With revTPSS, we obtain for Cd4Hg2S3Se3 (space group P3m1) (remark: doubtful: it includes the strain energy of another functional's geometry) a ΔE_f of -0.4 eV per atom.
With DFT (PBE), we obtain for NiCoZrSi2 (space group I-4m2, no. 119) (remark: doubtful: it includes the strain energy of another functional's geometry) a ΔE_f of -0.8 eV per atom.
Calculations on Ru3TaNb2 (space group P4/mmm, no. 123) with PET-OMAD-S (machine-learned potential) yield a ΔE_f of -0.2 eV per atom.
Calculations on AlCuRu (space group F-43m, no. 216) with PET-OMat-S (machine-learned potential) yield a ΔE_f of 0.2 eV per atom.
Calculations on In8Cu5Au3 (space group P-3m1, no. 164) with PW91 (remark: doubtful: it includes the strain energy of another functional's geometry) yield a ΔE_f of -0.1 eV per atom.
Calculations on Al2LuYO6 (space group P-3m1, no. 164) with LAK (remark: doubtful: it includes the strain energy of another functional's geometry) yield a ΔE_f of -3.6 eV per atom.
With r2SCAN meta-GGA, we obtain for Sc3InN4 (space group C2/c) a ΔE_f of -1.6 eV per atom.
Calculations on orthorhombic perovskite SnCdO3 with PBE+D3 (remark: doubtful: it includes the strain energy of another functional's geometry) yield a ΔE_f of -1.4 eV per atom.
With vdW-DF-C09, we obtain for ScInNa2F6 (space group Fm-3m, no. 225) (remark: doubtful: it includes the strain energy of another functional's geometry) a ΔE_f of -3.1 eV per atom.
Calculations on ordered HfS0.5Se1.5 (space group P3m1, no. 156) with PBE+D3(BJ) yield a ΔE_f of -1.4 eV per atom.
With DFT (PBE), we obtain for SiO2 (space group Ima2, no. 46) a ΔE_f of -2.8 eV per atom. When SiO2 (cristobalite) is measured, the formation enthalpy is -909.5 kJ/mol (298 K).
With r²SCAN+rVV10, we obtain for ZrPbO3 (space group Amm2, no. 38) (remark: doubtful: it includes the strain energy of another functional's geometry) a ΔE_f of -2.8 eV per atom.
Calculations on ordered Mg2Sn0.5Si0.5O4 (space group F-43m, no. 216) with r2SCAN meta-GGA yield a ΔE_f of -2.8 eV per atom.
Calculations on TaCo2Al (space group P4/mmm) (spins ferromagnetic) with r2SCAN meta-GGA (remark: doubtful) yield a ΔE_f of -0.4 eV per atom.
Calculations on Ca2TiSnO6 (space group R3m) with r2SCAN meta-GGA (remark: doubtful: it includes the strain energy of another functional's geometry) yield a ΔE_f of -2.9 eV per atom.
Calculations on Ni3Hf2Si (space group P6_3/mmc, no. 194) with DFT (PBE) yield a ΔE_f of -0.7 eV per atom.
With LAK, we obtain for VNbCrN3 (space group P-62c, no. 190) (remark: doubtful: it includes the strain energy of another functional's geometry) a ΔE_f of -0.9 eV per atom.
Calculations on cubic perovskite YAlO3 (space group Pm-3m) with PW91 (remark: doubtful: it includes the strain energy of another functional's geometry) yield a ΔE_f of -3.2 eV per atom. Experiment gives YAlO3 (perovskite, Pnma) a formation enthalpy of -1813.4 kJ/mol (298 K).
Calculations on AuSb2GaTe5 (space group P-3m1) (P-3m1 order with 0% unlike pairs) with PET-OMat-S (machine-learned potential) (remark: doubtful: it includes the strain energy of another functional's geometry) yield a ΔE_f of -0.1 eV per atom.
With DFT (PBEsol), we obtain for Al3Ga3N5P (space group P3m1, no. 156) (remark: doubtful: it includes the strain energy of another functional's geometry) a ΔE_f of -0.8 eV per atom.
Calculations on AgCoFeCr (space group F-43m, no. 216) with PET-OMat-S (machine-learned potential) yield a ΔE_f of 0.5 eV per atom.
With PBE+D3, we obtain for LaAs (space group P6_3/mmc, no. 194) (starting model isostructural with NiAs) a ΔE_f of -1.4 eV per atom. As measured, LaAs (NaCl structure, Fm-3m) has a formation enthalpy of -73 kcal/mol.
With MACE-MPA-0 (machine-learned potential), we obtain for ordered Cd0.5Zn0.5GeO3 (space group R3, no. 146) a ΔE_f of -1.6 eV per atom.
With DFT (PBEsol), we obtain for ordered Mg0.4Zn0.6O (space group Imm2, no. 44) a ΔE_f of -2.0 eV per atom.